Relaxed structures from a DFT study of a Si dangling bond (backed by two Si and one Ge, a centre of the Pb family) near the interface of SiO2 on Si0.5Ge0.5(001) strained to Si

They can include metastable forms and reference structures, such as a clean host or a free molecule. Learned potentials proposed many of the starting structures, and made any amorphous part.

A reaction's end (Ge44H7O70Si89, net moment 1 μB), relaxed in r2SCAN:
210
Lattice="10.8886 0 0 0 10.8886 0 0.5626 0.159 30.5215" pbc="T T T"
O 2.878 8.143 0.139
O 8.394 2.658 0.249
Si 4.394 4.134 0.63
Si 1.703 7.073 0.592
Si 3.939 9.308 0.64
Si 1.327 1.217 0.702
Si 9.144 9.09 0.743
Si 7.293 1.537 0.76
Si 9.464 3.771 0.838
Si 7.509 7.337 0.753
Si 2.809 5.384 1.874
Ge 5.634 8.218 1.94
Ge 5.731 2.793 2.038
Si 8.326 5.485 1.986
Ge 0.149 8.224 1.957
Si 2.818 10.865 2.007
Si 8.291 10.812 2.11
Ge 0.126 2.622 2.168
Ge 4.237 1.375 3.346
Ge 4.221 6.754 3.304
Si 1.551 4.068 3.395
Ge 9.729 6.78 3.417
Si 1.5 9.542 3.429
Ge 9.639 1.253 3.549
Si 7.034 4.151 3.461
Si 6.896 9.542 3.478
Si 2.893 8.167 4.734
Si 2.916 2.749 4.777
Si 8.34 2.758 4.839
Ge 0.189 5.389 4.84
Ge 5.578 5.426 4.825
Si 8.328 8.182 4.783
Ge 0.164 10.803 4.927
Ge 5.55 10.891 4.859
Ge 1.581 1.372 6.215
Ge 6.985 1.387 6.23
Si 4.222 4.066 6.224
Si 9.684 4.061 6.242
Ge 1.59 6.807 6.202
Ge 7.001 6.815 6.213
Si 4.177 9.504 6.205
Si 9.634 9.472 6.263
Ge 0.196 2.749 7.639
Ge 5.62 2.765 7.649
Si 2.894 5.407 7.616
Si 8.331 5.403 7.612
Ge 0.174 8.159 7.633
Ge 5.605 8.211 7.613
Si 2.865 10.838 7.622
Si 8.315 10.862 7.621
Ge 9.682 1.343 9.019
Ge 4.207 1.352 8.999
Si 1.564 4.095 9.043
Ge 4.239 6.786 9.017
Ge 9.679 6.759 9.031
Si 1.543 9.503 9.044
Si 6.979 9.546 9.031
Si 7.028 4.085 9.053
Si 2.906 2.75 10.412
Si 8.391 2.755 10.44
Ge 5.639 5.423 10.444
Si 2.888 8.15 10.427
Si 8.331 8.174 10.38
Ge 11.049 10.841 10.444
Ge 5.583 10.884 10.425
Ge 11.07 5.399 10.476
Ge 1.581 1.36 11.809
Ge 7 1.388 11.801
Si 4.234 4.09 11.818
Ge 7.042 6.815 11.849
Si 4.21 9.514 11.796
Si 9.636 9.484 11.799
Si 9.722 4.062 11.905
Ge 1.583 6.774 11.903
Ge 5.643 2.821 13.225
Ge 5.62 8.233 13.194
Ge 11.018 8.188 13.235
Si 2.894 10.846 13.202
Si 8.251 10.792 13.155
Ge 0.253 2.714 13.292
Si 2.952 5.367 13.31
Si 8.383 5.438 13.277
Ge 9.623 1.247 14.476
Ge 4.31 1.318 14.523
Ge 4.286 6.867 14.638
Si 1.495 9.558 14.599
Si 6.993 4.174 14.672
Ge 9.712 6.805 14.739
Si 6.951 9.526 14.668
Si 1.718 3.963 14.756
Si 8.327 2.681 15.849
Si 10.975 10.853 15.939
Si 2.822 8.223 15.958
Ge 0.314 5.39 16.059
Ge 5.801 5.685 16.13
Si 8.326 8.245 16.095
Ge 5.603 10.896 16.122
O 0.944 1.18 16.645
H 3.552 1.766 16.742
Si 2.867 3.068 16.718
Si 9.885 3.766 17.154
Si 7.275 1.236 17.344
Si 1.826 6.674 17.399
Si 3.999 9.614 17.397
Si 9.433 9.829 17.395
Si 4.225 4.726 17.526
Si 0.503 2.187 17.85
Ge 6.993 7.155 17.776
O 8.357 0.106 17.872
O 3.119 5.855 17.996
O 1.882 3.019 18.078
O 2.894 10.547 18.213
H 9.309 4.326 18.372
O 6.749 2.138 18.609
O 1.05 7.321 18.67
O 5.056 4.219 18.834
O 9.913 9.04 18.759
Si 5.392 8.542 18.899
H 3.199 0.141 18.988
O 10.915 1.248 19.074
Si 6.337 3.458 19.452
O 9.6 6.47 19.541
Si 10.608 7.748 19.466
O 7.586 4.484 19.619
Si 8.027 6.057 19.73
O 5.944 9.847 19.775
O 4.802 7.512 20.045
Si 10.791 1.282 20.677
O 5.863 2.986 20.905
O 11.064 8.193 20.952
O 9.222 1.23 21.103
O 0.615 2.636 21.157
O 4.578 0.743 21.304
O 7.743 6.419 21.305
Si 5.607 10.382 21.275
O 0.625 10.84 21.272
O 3.233 2.955 21.486
Si 4.55 7.639 21.644
Si 4.678 2.305 21.752
O 1.565 4.968 21.885
Si 10.899 9.481 21.911
Si 1.755 3.35 22.042
O 3.016 7.251 21.958
O 6.969 10.89 21.957
O 4.899 9.165 22.08
O 9.306 9.711 22.144
Si 8.533 0.243 22.196
O 5.482 6.639 22.495
Si 6.99 6.113 22.713
Si 2.297 6.077 22.805
O 6.971 4.535 23.122
O 5.16 2.518 23.286
O 0.752 9.213 23.314
O 1.506 2.818 23.545
O 8.737 0.913 23.64
O 3.43 5.25 23.612
O 1.307 6.718 23.901
O 7.639 6.947 23.939
Si 6.179 3.495 24.096
H 1.97 3.218 24.288
Si 0.63 8.075 24.453
O 9.98 7.751 24.732
O 7.178 2.561 24.955
Si 8.058 1.206 25.064
Si 3.894 5.119 25.143
O 5.323 4.379 25.15
Si 8.564 7.217 25.237
O 7.142 10.81 25.476
O 2.736 4.184 25.8
O 4.008 6.57 25.831
O 1.319 8.587 25.805
O 8.747 5.818 26.048
O 9.273 1.449 26.1
O 7.951 8.367 26.209
O 5.422 8.818 26.219
H 2.8 10.576 26.321
Si 6.862 9.543 26.453
O 0.757 2.668 26.674
Si 4.523 7.654 26.92
Si 2.123 9.426 26.93
Si 2.038 3.552 27.113
Si 10.155 2.24 27.189
O 9.383 3.629 27.536
Si 8.988 5.205 27.527
O 3.233 8.4 27.56
O 3.137 2.618 27.838
O 5.308 4.155 27.919
O 5.398 6.834 28.019
O 6.907 10.146 27.96
O 1.634 4.779 28.073
O 1.092 9.967 28.055
O 10.199 6.053 28.225
O 5.4 1.455 28.253
O 7.611 5.374 28.35
O 10.365 1.2 28.42
Si 4.586 2.825 28.521
Si 6.024 5.455 28.6
Si 6.165 0.236 29.013
Si 0.607 5.535 29.061
Si 11.026 10.76 29.091
O 9.912 9.735 29.684
O 1.436 6.72 29.782
H 7.766 7.274 29.845
O 5.093 10.234 29.839
O 7.263 0.92 29.973
O 4.433 3.13 30.107
O 10.946 4.459 30.122
H 2.45 2.25 30.196
O 5.751 5.389 30.203
O 0.958 0.297 30.414

A reaction's end (Ge44H7O70Si89, net moment 1 μB), relaxed in r2SCAN:
210
Lattice="10.8886 0 0 0 10.8886 0 0.5626 0.159 30.5215" pbc="T T T"
O 2.868 8.152 0.126
O 8.379 2.663 0.24
Si 4.407 4.137 0.621
Si 1.697 7.077 0.579
Si 3.94 9.312 0.618
Si 1.329 1.227 0.698
Si 7.506 7.341 0.745
Si 9.144 9.097 0.734
Si 7.287 1.536 0.755
Si 9.45 3.776 0.827
Si 2.805 5.384 1.854
Ge 5.625 8.219 1.93
Ge 5.725 2.791 2.042
Si 8.316 5.488 1.983
Ge 0.142 8.223 1.952
Si 2.819 10.87 1.997
Si 8.283 10.812 2.106
Ge 0.108 2.62 2.159
Ge 4.208 6.754 3.293
Ge 4.223 1.38 3.352
Si 1.536 4.072 3.379
Ge 9.716 6.784 3.417
Si 1.493 9.545 3.419
Ge 9.623 1.256 3.547
Si 7.025 4.153 3.462
Si 6.882 9.544 3.472
Si 2.879 8.165 4.729
Si 2.889 2.757 4.777
Si 8.324 2.756 4.843
Ge 0.174 5.386 4.836
Ge 5.558 5.425 4.82
Si 8.308 8.184 4.782
Ge 0.147 10.8 4.918
Ge 5.536 10.888 4.86
Ge 1.55 1.375 6.212
Ge 6.966 1.387 6.236
Si 4.195 4.075 6.226
Si 9.666 4.059 6.244
Ge 1.571 6.807 6.201
Ge 6.975 6.817 6.211
Si 4.157 9.499 6.204
Si 9.612 9.476 6.261
Ge 5.584 2.763 7.645
Si 2.87 5.414 7.631
Si 8.301 5.399 7.605
Ge 0.15 8.159 7.628
Ge 5.578 8.205 7.622
Si 2.841 10.841 7.61
Si 8.29 10.858 7.633
Ge 0.16 2.735 7.652
Ge 4.181 1.341 8.999
Si 1.546 4.072 9.041
Si 6.983 4.089 9.045
Ge 4.204 6.801 9.047
Ge 9.649 6.755 9.018
Si 1.511 9.521 9.031
Si 6.949 9.54 9.042
Ge 9.634 1.342 9.053
Si 2.886 2.729 10.425
Ge 11.031 5.373 10.442
Si 2.853 8.203 10.438
Si 8.301 8.161 10.381
Ge 5.55 10.88 10.439
Si 8.302 2.748 10.458
Ge 5.603 5.412 10.459
Ge 11.026 10.836 10.461
Ge 1.561 1.349 11.842
Si 4.218 4.055 11.841
Ge 1.536 6.775 11.83
Si 9.599 9.475 11.8
Ge 6.911 1.396 11.863
Si 9.657 4.059 11.871
Ge 7.004 6.811 11.856
Si 4.167 9.561 11.85
Ge 11.062 2.716 13.249
Si 2.91 5.398 13.223
Ge 10.963 8.118 13.198
Ge 5.581 8.232 13.197
Si 8.216 10.793 13.155
Si 8.335 5.411 13.274
Si 2.861 10.879 13.316
Ge 5.55 2.786 13.358
Ge 9.603 1.228 14.487
Si 1.578 4.082 14.625
Ge 4.264 6.82 14.608
Si 1.471 9.426 14.556
Si 7.008 4.14 14.724
Ge 9.633 6.785 14.74
Si 6.905 9.542 14.66
Ge 4.163 1.389 14.818
Si 8.358 2.644 15.934
Si 10.938 10.704 15.852
Si 2.837 8.165 15.968
Ge 11.131 5.404 16.066
Ge 5.815 5.699 16.12
Si 8.254 8.236 16.067
Si 3.002 3.006 16.189
Ge 5.595 10.874 16.185
O 1.069 0.885 16.567
Si 10.049 3.634 17.194
Si 7.309 1.155 17.404
Si 4.229 4.587 17.354
Si 1.843 6.582 17.38
Si 3.949 9.62 17.365
Si 9.435 9.744 17.357
Si 0.743 2.017 17.68
O 2.251 2.673 17.69
Ge 6.927 7.197 17.767
O 3.066 5.618 17.91
O 8.405 10.919 17.9
O 4.99 3.926 18.642
H 9.627 4.011 18.555
H 3.111 1.359 18.675
O 6.82 2 18.718
O 1.116 7.2 18.7
O 9.994 8.954 18.687
Si 5.318 8.582 18.887
O 11.112 1.247 19.004
O 3.148 0.477 19.078
Si 6.327 3.393 19.377
O 7.531 4.485 19.402
O 9.601 6.403 19.441
Si 10.642 7.659 19.426
Si 8.016 6.034 19.635
O 5.956 9.846 19.758
H 3.582 0.595 19.936
O 4.756 7.538 20.037
Si 10.934 1.228 20.603
O 5.89 3.088 20.891
O 11.048 8.116 20.925
O 9.357 1.187 21.025
O 0.732 2.577 21.139
O 7.774 6.326 21.232
O 0.718 10.759 21.197
Si 5.697 10.375 21.268
O 4.7 0.77 21.356
O 3.307 2.941 21.517
Si 4.585 7.65 21.647
Si 4.773 2.346 21.778
O 1.631 4.944 21.89
Si 10.967 9.426 21.867
O 7.083 10.876 21.888
O 3.06 7.259 22.008
Si 8.64 0.253 22.147
Si 1.821 3.326 22.054
O 4.975 9.171 22.084
O 9.395 9.712 22.162
O 5.542 6.636 22.455
Si 7.051 6.106 22.67
Si 2.351 6.055 22.822
O 7.046 4.549 23.143
O 5.261 2.538 23.305
O 0.84 9.148 23.258
O 8.777 0.972 23.578
O 1.553 2.803 23.556
O 3.495 5.23 23.616
O 1.347 6.667 23.924
O 7.725 6.975 23.861
Si 6.261 3.519 24.128
H 1.996 3.218 24.304
Si 0.692 8.053 24.437
O 10.04 7.762 24.739
Si 8.122 1.211 25.027
O 7.254 2.579 24.983
O 5.388 4.397 25.17
Si 3.949 5.12 25.154
Si 8.608 7.226 25.195
O 7.203 10.811 25.428
O 2.789 4.191 25.813
O 4.046 6.582 25.821
O 1.392 8.6 25.768
O 8.756 5.82 26.005
O 9.349 1.42 26.055
O 7.978 8.368 26.166
O 5.455 8.83 26.198
H 2.83 10.603 26.343
Si 6.9 9.554 26.417
O 0.793 2.679 26.655
Si 4.559 7.668 26.91
Si 2.157 9.435 26.922
Si 2.069 3.557 27.114
Si 10.192 2.237 27.158
O 9.396 3.618 27.483
Si 9.001 5.197 27.482
O 3.271 8.414 27.553
O 3.153 2.611 27.844
O 5.316 4.159 27.911
O 6.936 10.163 27.924
O 5.429 6.841 28.009
O 1.094 9.948 28.033
O 1.655 4.774 28.081
O 5.42 1.455 28.237
O 10.216 6.042 28.178
O 7.63 5.363 28.317
O 10.393 1.204 28.397
Si 4.606 2.823 28.516
Si 6.046 5.455 28.586
Si 6.181 0.23 28.991
Si 0.607 5.535 29.045
Si 11.044 10.76 29.072
O 9.924 9.75 29.678
O 1.425 6.727 29.769
H 7.766 7.273 29.836
O 5.109 10.219 29.81
O 7.267 0.912 29.967
O 4.461 3.122 30.102
O 10.924 4.471 30.108
H 2.455 2.289 30.218
O 5.775 5.384 30.191
O 0.994 0.299 30.381

A reaction's end (Ge44H7O70Si89, net moment 1 μB), relaxed in r2SCAN:
210
Lattice="10.8886 0 0 0 10.8886 0 0.5626 0.159 30.5215" pbc="T T T"
O 2.872 8.149 0.127
O 8.384 2.657 0.241
Si 4.402 4.132 0.62
Si 1.701 7.073 0.58
Si 3.942 9.311 0.616
Si 1.323 1.227 0.694
Si 7.505 7.338 0.746
Si 9.145 9.089 0.736
Si 7.29 1.53 0.752
Si 9.452 3.77 0.833
Si 2.806 5.382 1.858
Ge 5.626 8.218 1.93
Ge 5.725 2.786 2.036
Si 8.316 5.485 1.983
Ge 0.145 8.219 1.953
Si 2.818 10.868 1.99
Si 8.285 10.808 2.105
Ge 0.111 2.619 2.165
Ge 4.222 1.377 3.347
Ge 4.21 6.754 3.294
Si 1.537 4.072 3.383
Ge 9.716 6.78 3.416
Si 1.495 9.545 3.416
Ge 9.624 1.253 3.547
Si 7.024 4.149 3.459
Si 6.884 9.542 3.471
Si 2.881 8.167 4.728
Si 2.892 2.754 4.775
Si 8.325 2.755 4.841
Ge 0.175 5.386 4.839
Ge 5.56 5.424 4.818
Si 8.31 8.181 4.781
Ge 0.151 10.799 4.916
Ge 5.536 10.887 4.857
Ge 1.549 1.377 6.211
Ge 6.966 1.386 6.232
Si 4.198 4.073 6.221
Si 9.665 4.059 6.245
Ge 1.572 6.809 6.198
Ge 6.978 6.814 6.21
Si 4.159 9.501 6.205
Si 9.617 9.475 6.256
Ge 5.589 2.766 7.642
Si 2.872 5.412 7.621
Si 8.303 5.4 7.609
Ge 0.152 8.159 7.628
Ge 5.581 8.203 7.62
Si 2.841 10.847 7.609
Si 8.296 10.857 7.623
Ge 0.161 2.738 7.654
Ge 9.632 1.343 9.049
Ge 4.178 1.355 8.995
Si 1.546 4.084 9.039
Si 6.987 4.087 9.05
Ge 4.208 6.79 9.04
Ge 9.652 6.759 9.021
Si 1.515 9.521 9.028
Si 6.96 9.54 9.031
Si 2.889 2.75 10.425
Si 2.857 8.19 10.423
Si 8.305 8.164 10.384
Ge 5.558 10.884 10.41
Si 8.305 2.747 10.464
Ge 5.608 5.409 10.466
Ge 11.035 5.381 10.45
Ge 11.026 10.838 10.453
Ge 1.561 1.362 11.82
Ge 1.538 6.79 11.841
Si 4.189 9.548 11.804
Si 9.602 9.483 11.802
Ge 6.892 1.396 11.855
Si 4.212 4.072 11.863
Si 9.666 4.057 11.877
Ge 7.012 6.809 11.86
Si 8.206 10.803 13.139
Si 2.912 5.428 13.25
Ge 10.97 8.14 13.212
Ge 5.594 8.246 13.189
Si 2.878 10.866 13.236
Ge 11.074 2.716 13.256
Si 8.341 5.406 13.279
Ge 5.54 2.781 13.37
Ge 9.577 1.244 14.469
Si 1.481 9.482 14.546
Si 1.599 4.079 14.636
Ge 4.274 6.867 14.628
Si 7.011 4.138 14.738
Ge 9.654 6.783 14.739
Si 6.937 9.531 14.659
Ge 4.079 1.272 14.952
Si 10.916 10.744 15.836
H 2.949 0.523 15.85
Si 8.387 2.671 15.955
Si 2.822 8.21 15.974
Ge 11.153 5.411 16.069
Ge 5.828 5.714 16.111
Si 8.292 8.236 16.07
Si 3.017 3.051 16.24
Ge 5.677 10.838 16.216
O 0.928 1.033 16.514
Si 10.056 3.683 17.24
Si 7.351 1.172 17.416
Si 4.246 4.637 17.374
Si 1.848 6.609 17.385
Si 4.007 9.587 17.425
Si 9.459 9.756 17.365
Si 0.755 2.075 17.727
O 2.266 2.695 17.708
Ge 6.988 7.162 17.758
O 3.094 5.682 17.924
O 8.456 10.947 17.923
O 2.954 10.569 18.252
O 5.028 3.989 18.648
H 9.581 4.116 18.559
O 6.82 2.014 18.717
O 1.117 7.207 18.71
O 10.005 8.959 18.694
Si 5.388 8.505 18.908
H 3.282 0.12 19.044
O 11.195 1.24 19.039
Si 6.335 3.404 19.39
Si 10.655 7.675 19.449
O 7.557 4.474 19.454
O 9.613 6.421 19.503
Si 8.031 6.027 19.665
O 5.971 9.821 19.745
O 4.847 7.478 20.08
Si 10.916 1.255 20.624
O 5.855 3.092 20.885
O 11.078 8.149 20.936
O 9.328 1.193 20.994
O 4.65 0.773 21.244
O 0.666 2.622 21.171
O 7.739 6.339 21.248
Si 5.663 10.396 21.232
O 0.706 10.799 21.243
O 3.26 2.947 21.51
Si 4.722 2.326 21.732
Si 4.604 7.656 21.676
O 1.611 4.974 21.887
Si 10.947 9.453 21.882
O 7.042 10.914 21.867
O 3.069 7.269 21.998
Si 8.606 0.259 22.117
Si 1.788 3.354 22.062
O 4.952 9.197 22.067
O 9.36 9.716 22.119
O 5.544 6.679 22.544
Si 7.043 6.101 22.697
Si 2.345 6.076 22.816
O 7.007 4.534 23.135
O 5.224 2.499 23.265
O 0.79 9.182 23.287
O 8.771 0.959 23.556
O 1.525 2.84 23.567
O 3.479 5.237 23.611
O 1.35 6.701 23.917
O 7.767 6.942 23.875
Si 6.219 3.48 24.095
H 1.98 3.248 24.311
Si 0.692 8.073 24.455
O 10.054 7.758 24.8
O 7.22 2.545 24.95
Si 8.114 1.196 25.004
Si 3.935 5.109 25.146
O 5.351 4.345 25.154
Si 8.619 7.206 25.223
O 7.216 10.783 25.415
O 2.761 4.197 25.807
O 4.06 6.562 25.826
O 1.422 8.623 25.769
O 9.339 1.429 26.032
O 8.759 5.797 26.026
O 7.968 8.342 26.185
O 5.453 8.823 26.195
Si 6.9 9.54 26.416
H 2.863 10.609 26.39
O 0.788 2.666 26.66
Si 4.567 7.655 26.91
Si 2.179 9.435 26.942
Si 2.063 3.549 27.112
Si 10.184 2.222 27.15
O 9.395 3.6 27.501
Si 9.005 5.178 27.502
O 3.281 8.395 27.563
O 3.16 2.607 27.828
O 5.321 4.158 27.911
O 6.934 10.162 27.918
O 5.447 6.838 28.009
O 1.658 4.759 28.091
O 1.109 9.935 28.053
O 5.423 1.455 28.239
O 10.22 6.028 28.191
O 7.637 5.348 28.341
O 10.379 1.175 28.378
Si 4.607 2.822 28.511
Si 6.051 5.45 28.592
Si 6.184 0.227 28.988
Si 0.614 5.525 29.054
Si 11.04 10.747 29.072
O 9.924 9.733 29.678
O 1.432 6.72 29.771
H 7.765 7.273 29.837
O 5.111 10.215 29.807
O 7.272 0.904 29.965
O 4.452 3.123 30.096
O 10.935 4.464 30.12
H 2.447 2.284 30.208
O 5.768 5.383 30.195
O 0.973 0.307 30.387

A reaction's end (Ge44H7O70Si89, net moment 1 μB), relaxed in HSE06:
210
Lattice="10.8886 0 0 0 10.8886 0 0.5626 0.159 30.5215" pbc="T T T"
O 2.876 8.146 0.151
O 8.379 2.663 0.275
Si 4.409 4.149 0.642
Si 1.705 7.075 0.606
Si 3.942 9.308 0.645
Si 1.327 1.22 0.717
Si 7.288 1.535 0.782
Si 7.516 7.341 0.784
Si 9.15 9.098 0.762
Si 9.447 3.775 0.862
Si 2.816 5.393 1.884
Si 8.317 5.486 2.017
Ge 0.147 8.222 1.976
Ge 5.632 8.22 1.957
Si 2.808 10.855 2.018
Ge 5.721 2.789 2.06
Si 8.288 10.813 2.129
Ge 0.12 2.623 2.181
Ge 4.216 6.759 3.322
Ge 4.217 1.375 3.366
Si 1.548 4.075 3.401
Ge 9.72 6.784 3.44
Si 1.496 9.538 3.447
Si 7.024 4.15 3.484
Si 6.889 9.546 3.493
Ge 9.631 1.257 3.568
Si 2.895 2.758 4.795
Ge 5.564 5.426 4.843
Si 2.885 8.166 4.753
Si 8.313 8.187 4.799
Si 8.329 2.759 4.859
Ge 0.183 5.385 4.855
Ge 0.155 10.799 4.94
Ge 5.537 10.889 4.874
Ge 1.562 1.376 6.233
Ge 6.972 1.385 6.248
Si 4.199 4.075 6.241
Ge 1.579 6.805 6.22
Ge 6.986 6.816 6.229
Si 4.163 9.5 6.222
Si 9.672 4.058 6.259
Si 9.615 9.477 6.276
Si 2.876 5.409 7.641
Si 8.312 5.398 7.616
Ge 0.156 8.163 7.638
Ge 5.585 8.208 7.633
Si 2.855 10.842 7.627
Si 8.296 10.856 7.639
Ge 0.166 2.738 7.665
Ge 5.594 2.768 7.654
Ge 4.197 1.345 9.016
Ge 9.655 6.76 9.03
Si 1.524 9.521 9.037
Si 6.963 9.542 9.049
Ge 9.636 1.343 9.062
Si 1.557 4.075 9.052
Si 7 4.087 9.052
Ge 4.207 6.8 9.057
Si 2.898 2.739 10.43
Ge 11.048 5.38 10.449
Si 2.861 8.209 10.437
Si 8.309 8.17 10.385
Ge 5.578 10.883 10.446
Si 8.311 2.751 10.464
Ge 5.617 5.41 10.456
Ge 11.036 10.832 10.46
Ge 1.574 1.348 11.833
Si 4.229 4.061 11.839
Ge 1.558 6.777 11.838
Si 9.608 9.478 11.802
Si 4.166 9.573 11.83
Ge 6.943 1.393 11.884
Si 9.661 4.069 11.864
Ge 7.016 6.811 11.852
Ge 11.086 2.741 13.224
Si 2.928 5.396 13.215
Ge 10.967 8.123 13.193
Ge 5.588 8.254 13.168
Si 8.27 10.798 13.172
Si 8.341 5.408 13.262
Si 2.873 10.879 13.297
Ge 5.562 2.797 13.354
Ge 9.652 1.264 14.503
Si 1.47 9.455 14.539
Si 1.601 4.084 14.612
Ge 4.283 6.832 14.588
Si 6.935 9.533 14.634
Si 7.015 4.153 14.72
Ge 9.632 6.783 14.734
Ge 4.153 1.401 14.803
Si 8.355 2.651 15.923
Si 2.785 8.127 15.918
Si 10.915 10.673 15.858
Ge 11.142 5.398 16.038
Ge 5.818 5.704 16.101
Si 8.238 8.217 16.054
Ge 5.651 10.902 16.12
Si 3.012 3.018 16.177
O 1.087 0.715 16.776
Si 10.049 3.634 17.159
Si 4.098 9.482 17.236
Si 4.227 4.605 17.333
Si 9.396 9.72 17.334
Si 7.33 1.162 17.402
Si 1.829 6.56 17.381
H 2.154 10.979 17.502
Si 0.747 2.044 17.709
O 2.272 2.62 17.661
Ge 6.956 7.15 17.765
O 3.07 5.63 17.914
O 8.414 10.921 17.906
O 2.923 10.561 18.083
H 9.677 3.995 18.542
O 5.017 3.947 18.599
H 3.258 0.337 18.701
O 6.807 1.999 18.705
O 1.104 7.197 18.691
O 9.984 8.933 18.651
Si 5.371 8.524 18.901
O 11.199 1.361 19.103
Si 6.323 3.396 19.361
O 7.553 4.458 19.413
Si 10.634 7.661 19.419
O 9.602 6.4 19.475
Si 8.023 6.007 19.656
O 5.884 9.867 19.717
O 4.771 7.53 20.06
Si 10.891 1.299 20.679
O 5.829 3.111 20.858
O 11.05 8.164 20.897
O 9.303 1.222 21.023
O 4.621 0.805 21.239
O 7.748 6.304 21.24
Si 5.621 10.424 21.221
O 0.672 10.808 21.222
O 0.635 2.635 21.286
O 3.239 2.975 21.512
Si 4.703 2.358 21.723
Si 4.579 7.683 21.666
O 7.017 10.917 21.83
Si 10.913 9.458 21.852
O 1.595 4.987 21.954
O 3.059 7.277 22.012
Si 8.573 0.26 22.114
Si 1.789 3.372 22.127
O 4.921 9.224 22.054
O 9.328 9.719 22.079
O 5.558 6.718 22.498
Si 7.041 6.113 22.69
Si 2.341 6.101 22.857
O 6.973 4.556 23.142
O 5.213 2.521 23.248
O 0.754 9.189 23.254
O 8.732 0.92 23.566
O 1.586 2.844 23.631
O 3.483 5.274 23.644
O 1.354 6.743 23.948
O 7.767 6.948 23.869
Si 6.2 3.49 24.097
H 2.013 3.277 24.375
Si 0.673 8.116 24.455
O 10.04 7.79 24.799
O 7.209 2.55 24.927
Si 8.097 1.202 25.015
O 5.33 4.329 25.168
Si 3.929 5.118 25.178
Si 8.61 7.227 25.223
O 7.194 10.808 25.455
O 1.402 8.708 25.745
O 2.745 4.219 25.831
O 4.078 6.566 25.852
O 9.334 1.461 26.016
O 8.767 5.828 26.033
O 7.948 8.365 26.173
O 5.439 8.836 26.236
Si 6.884 9.556 26.446
H 2.874 10.639 26.431
O 0.784 2.676 26.686
Si 4.554 7.664 26.941
Si 2.165 9.465 26.95
Si 2.056 3.56 27.139
Si 10.173 2.236 27.153
O 9.385 3.618 27.491
Si 9.005 5.199 27.507
O 3.245 8.393 27.553
O 3.166 2.629 27.841
O 5.333 4.165 27.931
O 6.922 10.173 27.946
O 5.422 6.846 28.043
O 1.646 4.761 28.119
O 1.089 9.951 28.056
O 10.223 6.034 28.202
O 5.414 1.466 28.279
O 7.632 5.38 28.331
O 10.348 1.172 28.366
Si 4.608 2.84 28.536
Si 6.051 5.462 28.613
Si 6.176 0.237 29.024
Si 0.605 5.53 29.081
Si 11.023 10.761 29.08
O 9.924 9.743 29.703
O 1.433 6.713 29.802
O 5.111 10.223 29.842
H 7.784 7.263 29.876
O 7.266 0.913 29.994
O 4.439 3.158 30.112
O 10.91 4.478 30.141
O 5.787 5.387 30.213
H 2.5 2.263 30.25
O 0.963 0.342 30.376
